Computed values

## F diffusion along the coincidence interface of Ir(111) with Ta-terminated WC-type TaN(0001), matched at 16:13 surface cells, rotated by 13.9°, TaN strained by 2.7% and 2.7%
DFT (PBEsol) results
remark: the same calculation in r2SCAN missed its lab check; an idealized interface
substitutional fluorine energy relative to the most stable fluorine state there: 1.77 eV
relative stability of the F interstitial (energy above the lowest-energy F state there): 0.00 eV

## F diffusion along the Σ5 (310)[001] symmetric tilt grain boundary in fcc Cu
DFT (r2SCAN) results
remark: this method missed its lab check
substitutional fluorine energy relative to the most stable fluorine state there: 0.00 eV
relative stability of the F_Cu–V_Cu pair (energy above the most stable F state there): 0.49 eV
relative stability of the F interstitial (energy above the lowest-energy F state there): 0.19 eV